DFT results

Formula & Symmetry & Method & Remark & Debye temperature (elastic) [K] \\
\hline
InAl2As3 & Pmn21 & PET-OMat-S (machine-learned potential) & - & 316.8 \\
monoclinic V5TaN10 & No. 8 & MACE-MPA-0 (machine-learned potential) & - & 469.9 \\
tetragonal Al2AgCuTe4 & No. 82 & GGA-PBEsol & - & 217.4 \\
monoclinic Bi6Sn3Sb2As & No. 12 & MACE-MPA-0 (machine-learned potential) & - & 151.8 \\
orthorhombic Al4Ni2ScCa & No. 38 & GGA-PBEsol & - & 488.7 \\
orthorhombic RuLiO3 & No. 62 & GGA-PBEsol & - & 643.8 \\
orthorhombic NiHf2C & No. 63 & GGA-PBEsol & - & 372.5 \\
CsRbHg3Sn2S8 & P1 & HSE & doubtful: it relaxed to a cell whose proportions differ from the given one's by over 8% & 92.79 \\
monoclinic Hg2ZnCd3O6 & No. 12 & GGA-PBEsol & - & 210.4 \\
monoclinic CuRh5 & No. 12 & GGA-PBEsol & - & 455.7 \\
ScHfNi & Pnma & GGA-PBEsol & - & 271.4 \\
orthorhombic NaCoCaBaN & No. 74 & SevenNet-0 (machine-learned potential) & - & 252.9 \\
orthorhombic Ir5Ti & No. 65 & GGA-PBEsol & - & 445.9 \\
orthorhombic YBO2Se & No. 36 & GGA-PBEsol & - & 278.0 \\
orthorhombic CuScSrSeTe2 & No. 63 & GGA-PBEsol & - & 260.8 \\
tetragonal Cu2BeI4 & No. 121 & GGA-PBEsol & - & 179.7 \\